Crystal; Space group; Functional; Result
BaP4Te2; Pnma; r2SCAN+rVV10; "electrons per atom (filled shells, Te 5p) 4.6; band centre from the valence band top (filled shells, Te 5p) -1.88 eV"
MnRhSe4; P2/m; r2SCAN+rVV10; "electrons per atom (filled shells, Mn 3d) 5.3; band centre from the Fermi level (filled shells, Mn 3d) -3.33 eV; electrons per atom (filled shells, Rh 4d) 7.9; band centre from the Fermi level (filled shells, Rh 4d) -2.66 eV; electrons per atom (filled shells, Se 4p) 4.3; band centre from the Fermi level (filled shells, Se 4p) -3.22 eV"
NbMnB; P-62m; DFT (r2SCAN); "electrons per atom (filled shells, Nb 4d) 4.1; band centre from the Fermi level (filled shells, Nb 4d) -2.86 eV; electrons per atom (filled shells, Mn 3d) 5.9; band centre from the Fermi level (filled shells, Mn 3d) -1.70 eV; electrons per atom (filled shells, B 2p) 2.6; band centre from the Fermi level (filled shells, B 2p) -3.24 eV"
PdCuGa5; C2/c; DFT (r2SCAN); "electrons per atom (filled shells, Pd 4d) 9.2; band centre from the Fermi level (filled shells, Pd 4d) -3.79 eV; electrons per atom (filled shells, Cu 3d) 9.7; band centre from the Fermi level (filled shells, Cu 3d) -3.54 eV; electrons per atom (filled shells, Ga 4s) 1.2; band centre from the Fermi level (filled shells, Ga 4s) -6.10 eV"
Ta2O5; C2/m; DFT (r2SCAN); "electrons per atom (filled shells, Ta 5d) 2.3; band centre from the valence band top (filled shells, Ta 5d) -3.48 eV; electrons per atom (filled shells, O 2p) 4.8; band centre from the valence band top (filled shells, O 2p) -2.22 eV"
Ca5Sn2Te2; Cmce; r2SCAN+rVV10; "electrons per atom (filled shells, Sn 5s) 1.6; band centre from the valence band top (filled shells, Sn 5s) -6.78 eV; electrons per atom (filled shells, Sn 5p) 4.1; band centre from the valence band top (filled shells, Sn 5p) -1.24 eV; electrons per atom (filled shells, Te 5s) 1.8; band centre from the valence band top (filled shells, Te 5s) -11.40 eV"
TlMgCrF6; Ima2; r2SCAN+U; "electrons per atom (filled shells, F 2p) 5.7; band centre from the valence band top (filled shells, F 2p) -3.51 eV"
PdGaAl; F-43m; DFT (r2SCAN); "electrons per atom (filled shells, Al 3p) 1.9; band centre from the Fermi level (filled shells, Al 3p) -3.66 eV"
pyrochlore Tm2Mn2O7; -; r2SCAN+U; "electrons per atom (filled shells, Tm 5d) 1.1; band centre from the valence band top (filled shells, Tm 5d) -3.03 eV; electrons per atom (filled shells, Mn 3d) 4.7; band centre from the valence band top (filled shells, Mn 3d) -3.63 eV; electrons per atom (filled shells, O 2p) 4.9; band centre from the valence band top (filled shells, O 2p) -2.43 eV"
Ba2Zn6Ge3; P-62m; DFT (r2SCAN); "electrons per atom (filled shells, Ge 4p) 4.1; band centre from the Fermi level (filled shells, Ge 4p) -2.59 eV"
K2BaHgF6; P2_1/c; DFT (r2SCAN); "electrons per atom (filled shells, F 2p) 5.8; band centre from the valence band top (filled shells, F 2p) -1.82 eV"
Ru2HfGa; P4/mmm; DFT (r2SCAN); "electrons per atom (filled shells, Ru 4d) 7.4; band centre from the Fermi level (filled shells, Ru 4d) -2.08 eV; electrons per atom (filled shells, Hf 5d) 2.8; band centre from the Fermi level (filled shells, Hf 5d) -2.61 eV; electrons per atom (filled shells, Ga 4s) 1.0; band centre from the Fermi level (filled shells, Ga 4s) -7.17 eV"
TmPdAs; Pnma; DFT (r2SCAN); "electrons per atom (filled shells, Tm 5d) 2.1; electrons per atom (filled shells, Pd 4d) 9.2; band centre from the Fermi level (filled shells, Pd 4d) -3.65 eV; electrons per atom (filled shells, As 4s) 1.5; band centre from the Fermi level (filled shells, As 4s) -12.16 eV; electrons per atom (filled shells, As 4p) 3.8"
YScMgAg; P4mm; DFT (r2SCAN); "electrons per atom (filled shells, Y 4d) 2.3; band centre from the Fermi level (filled shells, Y 4d) -1.46 eV; electrons per atom (filled shells, Sc 3d) 1.9; band centre from the Fermi level (filled shells, Sc 3d) -1.27 eV; electrons per atom (filled shells, Ag 4d) 9.7; band centre from the Fermi level (filled shells, Ag 4d) -5.28 eV"
tellurium dioxide (TeO2); Pmc2_1; r2SCAN+rVV10; "electrons per atom (filled shells, Te 5s) 1.4; band centre from the valence band top (filled shells, Te 5s) -8.26 eV; electrons per atom (filled shells, Te 5p) 1.9; band centre from the valence band top (filled shells, Te 5p) -4.46 eV; electrons per atom (filled shells, O 2p) 5.0; band centre from the valence band top (filled shells, O 2p) -2.83 eV"
V2Pd5Pt4; P2/m; DFT (r2SCAN); "electrons per atom (filled shells, V 3d) 3.8; band centre from the Fermi level (filled shells, V 3d) -2.47 eV; electrons per atom (filled shells, Pd 4d) 9.3; band centre from the Fermi level (filled shells, Pd 4d) -2.67 eV; electrons per atom (filled shells, Pt 5d) 8.9; band centre from the Fermi level (filled shells, Pt 5d) -3.69 eV"
Ca5Ti2N6; C2/c; DFT (r2SCAN); "electrons per atom (filled shells, Ti 3d) 2.4; band centre from the valence band top (filled shells, Ti 3d) -1.92 eV; electrons per atom (filled shells, N 2p) 4.5; band centre from the valence band top (filled shells, N 2p) -1.43 eV"
Ta5Nb; Cmmm; DFT (r2SCAN); "electrons per atom (filled shells, Ta 5d) 4.0; band centre from the Fermi level (filled shells, Ta 5d) -1.71 eV; electrons per atom (filled shells, Nb 4d) 4.4; band centre from the Fermi level (filled shells, Nb 4d) -1.68 eV"
Li4ScPu3Se8; R-3m; DFT (r2SCAN); "electrons per atom (filled shells, Sc 3d) 1.6; electrons per atom (filled shells, Pu 6d) 2.1; electrons per atom (filled shells, Pu 5f) 5.3; band centre from the valence band top (filled shells, Pu 5f) -0.72 eV; electrons per atom (filled shells, Se 4p) 4.7; band centre from the valence band top (filled shells, Se 4p) -2.70 eV"
LaNb2O6; C2/m; DFT (r2SCAN); "electrons per atom (filled shells, La 5d) 1.0; band centre from the Fermi level (filled shells, La 5d) -5.75 eV; electrons per atom (filled shells, La 4f) 0.2; band centre from the Fermi level (filled shells, La 4f) -4.57 eV; electrons per atom (filled shells, Nb 4d) 2.7; band centre from the Fermi level (filled shells, Nb 4d) -6.13 eV"
Ca2Cu3ZnSn4; P-4m2; DFT (r2SCAN); "electrons per atom (filled shells, Sn 5p) 3.5; band centre from the Fermi level (filled shells, Sn 5p) -2.83 eV"
Zr3Au2Zn9; Immm; DFT (r2SCAN); "electrons per atom (filled shells, Zr 4d) 3.6; band centre from the Fermi level (filled shells, Zr 4d) -1.85 eV; electrons per atom (filled shells, Au 5d) 9.7; band centre from the Fermi level (filled shells, Au 5d) -5.30 eV; electrons per atom (filled shells, Zn 3d) 10; band centre from the Fermi level (filled shells, Zn 3d) -7.51 eV"
Sc4Ni2InGe4; C2/m; DFT (r2SCAN); "electrons per atom (filled shells, In 5p) 2.3; band centre from the Fermi level (filled shells, In 5p) -3.55 eV; electrons per atom (filled shells, Ge 4s) 1.4; band centre from the Fermi level (filled shells, Ge 4s) -9.17 eV; electrons per atom (filled shells, Ge 4p) 3.2; band centre from the Fermi level (filled shells, Ge 4p) -3.24 eV"
RbNpH2Br8; P-1; r2SCAN+rVV10; "electrons per atom (filled shells, Rb 4p) 6.0; band centre from the valence band top (filled shells, Rb 4p) -9.64 eV; electrons per atom (filled shells, Np 6d) 2.5; electrons per atom (filled shells, Np 5f) 3.8; band centre from the valence band top (filled shells, Np 5f) -1.03 eV; electrons per atom (filled shells, H 1s) 0.5"